Simulation summary

CdBeS2 (Pna2_1, #33), Mn at the Cd position (MnCd), in the growth that favours it most
functional: r²SCAN with HSE06 band edges
remark: further charges may be stable
E_f(q = 0, E_F = E_VBM): 0.10 eV

PbTi2O6 (C2/m, #12), interstitial Ti (Ti_i), in equilibrium with the phases into which the crystal would decompose
functional: r²SCAN with HSE06 band edges
remark: further charges may be stable
defect formation energy E^f for a mid-gap Fermi level: -0.62 eV

orthorhombic indium orthovanadate, Si at the vanadium position (Si_V), in the growth that favours it most
functional: r²SCAN with HSE06 band edges
remark: further charges may be stable
defect formation energy E^f for a mid-gap Fermi level: 1.41 eV

AgCuIn2Se4 (I-4, #82), free holes
functional: HSE06 + spin-orbit coupling
Seebeck coefficient α for a doping density of 1e+18/cm³ at 600 K: 618 μV K⁻¹
Seebeck coefficient α for a doping density of 1e+19/cm³ at 600 K: 422 μV K⁻¹
Seebeck coefficient α for a doping density of 1e+20/cm³ at 600 K: 236 μV K⁻¹
Seebeck coefficient α for a doping density of 1e+21/cm³ at 600 K: 104 μV K⁻¹